DFT results

According to r2SCAN+rVV10, 5.9 HCl nm⁻² on initially bare Si(111) with the (2×2) adatom–rest-atom reconstruction (lateral cell area of 1.53 nm²) (remark: a rebuilt layer, which a real surface needn't reach) has a q_Cl from Bader charge analysis, averaged over added Cl with 1 Si in the first coordination shell of -0.76 e and a mean Cl-Si bond length for added Cl bonded to 1 Si of 2.048 angstrom.
At the r2SCAN+rVV10 level, a rearranged configuration of a-Ta2O5 with surface OH after HCl adsorption at 3.1 molecules/nm² (lateral cell area of 1.27 nm²) (remark: one patch of a glass that a learned potential made; the starting surface has a lower form) shows a q_Cl from Bader charge analysis, averaged over added Cl with 1 Ta in the first coordination shell of -0.63 e and a mean Cl-Ta bond length for added Cl bonded to 1 Ta of 2.394 angstrom.
According to r2SCAN+rVV10, fluorinated MgO(111) with 13.1 bridging fluorine atoms per nm², after uptake of 2.2 HF per nm² (lateral cell area of 0.92 nm²) has a q_F from Bader charge analysis, averaged over added F with 1 H in the first coordination shell of -0.76 e and a mean F-H bond length for added F bonded to 1 H of 0.937 angstrom.
According to r2SCAN+rVV10, O-adsorbed Ag(100) (θ = 9.0 O/nm², initially adsorbate-free surface) (lateral cell area of 1.33 nm²) (remark: a rebuilt layer, which a real surface needn't reach) has a mean net Bader charge on added O coordinated to 5 Ag and lying more than 0.6 Å below at least one of them of -1.01 e and an avg. O-Ag bond length (added O bonded to 5 Ag, ≥1 of them over 0.6 Å above it) of 2.258 angstrom.
According to r2SCAN+rVV10, SrO-terminated tetragonal SrTiO3(001), initially bare, with 5.0 O per nm² each replaced by 2 Cl (lateral cell area of 1.21 nm²) (remark: a rebuilt layer, which a real surface needn't reach) has a mean Bader partial charge of newly added chlorine bonded to 3 strontium and 1 titanium of -0.77 e, a mean d(Cl–Ti) for added Cl coordinated to 3 Sr and 1 Ti of 2.648 angstrom and a mean chlorine–strontium bond length for newly added chlorine bonded to 3 strontium and 1 titanium of 2.900 angstrom.
At the r2SCAN+rVV10 level, S-adsorbed Rh(111) (θ = 12.1 S/nm², initially adsorbate-free surface) (lateral cell area of 0.75 nm²) (remark: a rebuilt layer, which a real surface needn't reach; r2SCAN+rVV10's magnetism here may be an artefact) shows a q_S from Bader charge analysis, averaged over added S with 3 Rh in the first coordination shell of -0.25 e and a mean S-Rh bond length for added S bonded to 3 Rh of 2.251 angstrom.
At the r2SCAN+rVV10 level, the (001) surface of monoclinic WO3, bare at first, after ligand exchange of 2.8 O per nm² at a ratio of 2 F per O (lateral cell area of 1.08 nm²) shows a q_F from Bader charge analysis, averaged over added F with 1 W in the first coordination shell of -0.60 e and a mean F-W bond length for added F bonded to 1 W of 1.856 angstrom.
At the r2SCAN+rVV10 level, GaN(10-10), with one NH2 on each top Ga and one H on each top N, after adsorbing 8.1 HCl per nm² (0.99 nm² cell) shows a mean Bader charge (added Cl held by hydrogen bonds alone) of -0.78 e.
According to r2SCAN+rVV10, α-quartz SiO2(10-10) with 7.6 vicinal silanols per nm², after adsorbing 0.8 HCl per nm² (1.31 nm² cell) has a q_H from Bader charge analysis, averaged over added H with 1 Cl in the first coordination shell of 0.43 e and a mean H-Cl bond length for added H bonded to 1 Cl of 1.335 angstrom.